Calculated properties

- α-quartz SiO$_{2}$ (P3$_{2}$21), substitutional Pb on the Si site (Pb$_\text{Si}$), charge +1, spin 1/2, about C1 symmetry, nucleus: Si with 4 O at 1.60 to 1.64 Å, 3.35 Å from the atom with the most spin: PBEsol on HSE06 geometries (remark: HSE06, which gave the structure, may spread the hole too far; the isotropic part lacks core polarization) ²⁹Si a$_{iso}$ 2.88 MHz, ²⁹Si dipolar hyperfine coupling T (A∥ = a$_{iso}$ + 2T) -0.26 MHz